## Mo(110) + 0.5 ML O (3-fold hollow, 2×1), one impact of a neutral 25 eV Kr atom, normal incidence, aimed 0.1 Å from the highest Mo atom, on a line passing 1.77 Å from O 1.1 Å above the top and 1.78 Å from O 1.1 Å above the top, slab at 0 K, at the moment of greatest force on the projectile
r2SCAN molecular dynamics results
remark: one trajectory, not a mean
net force on the projectile: 45.1 eV/Å
distance r from the incident particle to the nearest Mo atom: 1.75 Å
depth of the projectile relative to the highest host atom (positive below, negative above): -1.64 Å
projectile's kinetic energy: 6.10 eV

## fluorinated (-111) facet of m-HfO2 carrying 18.3 F per nm², one impact of a neutral 25 eV He atom, θ = 0°, impact point 0.1 Å from the uppermost Hf atom, impact parameter 0.54 Å to an F at +1.8 Å and 0.10 Å to an Hf at 0 Å relative to the top, Ts = 0 K, at the instant of maximum projectile force
r2SCAN molecular dynamics results
remark: one trajectory, not a mean
net force on the projectile: 46.5 eV/Å
distance r from the incident particle to the nearest F atom: 0.92 Å
depth of the projectile relative to the highest host atom (positive below, negative above): -2.35 Å
projectile's kinetic energy: 8.96 eV

## WSe2 in the monolayer limit, one impact of a neutral 25 eV Ar atom, incidence along the surface normal, lateral distance 0.51 Å to an Se at the top and 1.48 Å to a W 1.7 Å below the top, slab temperature 0 K, at peak projectile force
r2SCAN molecular dynamics results
remark: one trajectory, not a mean
net force on the projectile: 43.3 eV/Å
distance r from the incident particle to the nearest Se atom: 1.60 Å
depth of the projectile relative to the highest host atom (positive below, negative above): -1.30 Å
projectile's kinetic energy: 4.55 eV

## GaN(0001) surface with Cl at three-quarter coverage with respect to the top Ga layer, one impact of a neutral 25 eV Ar atom, normal incidence, aimed 0.1 Å from the highest Ga atom, on a line passing 1.78 Å from Cl 1.8 Å above the top and 1.85 Å from Cl 1.8 Å above the top, slab at 0 K, at the moment of greatest force on the projectile
r2SCAN molecular dynamics results
remark: one trajectory, not a mean
net force on the projectile: 26.6 eV/Å
distance r from the incident particle to the nearest Ga atom: 1.65 Å
depth of the projectile relative to the highest host atom (positive below, negative above): -1.43 Å

## Si3N4(0001) (β phase, NH2 coverage: 6.0 nm⁻², NH coverage: 6.0 nm⁻²), one impact of a neutral 50 eV Ar atom, incident along the normal, on a line that passes 1.55 Å from H 0.1 Å above the top and 0.40 Å from H 0.8 Å below the top, slab at 0 K, at the moment of the greatest force on the projectile
r2SCAN molecular dynamics results
remark: one trajectory, not a mean
net force on the projectile: 29.7 eV/Å
distance r from the incident particle to the nearest N atom: 1.55 Å
depth of the projectile relative to the highest host atom (positive below, negative above): 0.21 Å
projectile's kinetic energy: 28.31 eV

## amorphous SiO2 with 4.1 Si-CH3 per nm², one impact of a neutral 50 eV Ar atom, incident along the normal, on a line that passes 0.98 Å from H 1.2 Å above the top and 1.54 Å from H 1.4 Å above the top, slab at 0 K, at the moment of the greatest force on the projectile
r2SCAN molecular dynamics results
remark: one trajectory, not a mean; a learned potential made the glass
net force on the projectile: 13.7 eV/Å
distance r from the incident particle to the nearest Si atom: 1.82 Å

## uncovered amorphous InGaZnO4 surface, one impact of a neutral 25 eV H atom, at normal incidence, lateral offsets 0.86 Å from O (2.0 Å down from the top) and 1.02 Å from Zn (2.0 Å down from the top), surface at 0 K, at F_max on the projectile
r2SCAN molecular dynamics results
remark: one trajectory, not a mean; a learned potential made the glass
net force on the projectile: 14.0 eV/Å
distance r from the incident particle to the nearest O atom: 0.93 Å
projectile's kinetic energy: 21.30 eV

## Si0.5Ge0.5(100)-(2×1), with one Cl on each dimer atom, one impact of a neutral 25 eV Ar atom, incident along the normal, aimed at a point 0.1 Å from the highest Si atom, on a line that passes 0.64 Å from Cl 1.9 Å above the top and 0.10 Å from Si at the top, slab at 0 K, at the moment of the greatest force on the projectile
r2SCAN molecular dynamics results
remark: one trajectory, not a mean
net force on the projectile: 29.7 eV/Å
distance r from the incident particle to the nearest Cl atom: 1.67 Å
depth of the projectile relative to the highest host atom (positive below, negative above): -3.13 Å
projectile's kinetic energy: 7.65 eV